Calculated properties

crystal  symmetry  method  enthalpy of formation [eV per atom]
RaSnWO6  P6_3/mmc  DFT (r2SCAN)  -2.14
Co6Ir2B  P4_2/m  DFT (r2SCAN)  0.02
Nb3Mn3GeSiB  P-6  DFT (r2SCAN)  -0.49
Co2Sb2Se5  Pmc2_1  r2SCAN+rVV10  -0.21